Calculated properties

the Bethe-Salpeter equation for an X-ray absorption spectrum (on r2SCAN's bands) gives Sc$_2$TeS$_2$ (space group #71) a S K-edge XANES first-peak cross section (BSE) of 0.19 Mb.
the Bethe-Salpeter equation for an X-ray absorption spectrum (on r2SCAN's bands) gives LuCuS2 (space group P3m1) (remark: at one of S's 2 sites) a S K-edge XANES first-peak cross section (BSE) of 0.21 Mb.
the Bethe-Salpeter equation for an X-ray absorption spectrum (on r2SCAN's bands) predicts that Er$_4$CdS$_7$ (space group #8) (remark: at one of S's 7 sites) has a S K-edge XANES first-peak cross section (BSE) of 0.18 Mb.
the Bethe-Salpeter equation for an X-ray absorption spectrum (on r2SCAN's bands) predicts that Zn$_3$BeS$_4$ (space group #160) (remark: at one of S's 4 sites) has a S K-edge XANES first-peak cross section (BSE) of 0.31 Mb.
the Bethe-Salpeter equation for an X-ray absorption spectrum (on r2SCAN's bands) gives SrS$_2$ (space group #140) a S K-edge XANES first-peak cross section (BSE) of 0.35 Mb.
the Bethe-Salpeter equation for an X-ray absorption spectrum (on r2SCAN's bands) predicts that Ag$_2$In$_2$GeS$_6$ (space group #9) has a S K-edge XANES first-peak cross section (BSE) of 0.27 Mb.
the Bethe-Salpeter equation for an X-ray absorption spectrum (on r2SCAN's bands) gives Ga$_5$As$_3$S$_3$ (space group #25) (remark: at one of S's 2 sites) a S K-edge XANES first-peak cross section (BSE) of 0.35 Mb.
the Bethe-Salpeter equation for an X-ray absorption spectrum (on r2SCAN's bands) predicts that Ag2HgGeSe2S2 (space group C2) has a S K-edge XANES first-peak cross section (BSE) of 0.20 Mb.
the Bethe-Salpeter equation for an X-ray absorption spectrum (on r2SCAN's bands) predicts that K$_2$Dy$_4$Cu$_4$S$_9$ (space group #12) has a S K-edge XANES first-peak cross section (BSE) of 0.16 Mb.
the Bethe-Salpeter equation for an X-ray absorption spectrum (on r2SCAN's bands) gives Cu2ZnGeTe2S2 (space group C2) a S K-edge XANES first-peak cross section (BSE) of 0.19 Mb.
the Bethe-Salpeter equation for an X-ray absorption spectrum (on r2SCAN's bands) gives GaPSe$_2$S$_2$ (space group #16) a S K-edge XANES first-peak cross section (BSE) of 0.31 Mb.
the Bethe-Salpeter equation for an X-ray absorption spectrum (on r2SCAN's bands) predicts that GeSeS (space group #14) has a S K-edge XANES first-peak cross section (BSE) of 0.38 Mb.
the Bethe-Salpeter equation for an X-ray absorption spectrum (on r2SCAN's bands) predicts that Ag2HgSI2 (space group Cmc21) has a S K-edge XANES first-peak cross section (BSE) of 0.42 Mb.
the Bethe-Salpeter equation for an X-ray absorption spectrum (on r2SCAN's bands) gives CaLaGa3S7 (space group Cmm2) (element: S) (remark: at one of S's 6 sites) a S K-edge XANES first-peak cross section (BSE) of 0.21 Mb.
the Bethe-Salpeter equation for an X-ray absorption spectrum (on r2SCAN's bands) gives KNaSO$_4$ (space group #156) (remark: at one of S's 2 sites) a S K-edge XANES first-peak cross section (BSE) of 1.36 Mb.
the Bethe-Salpeter equation for an X-ray absorption spectrum (on r2SCAN's bands) gives AsSeS (space group #12) a S K-edge XANES first-peak cross section (BSE) of 0.48 Mb.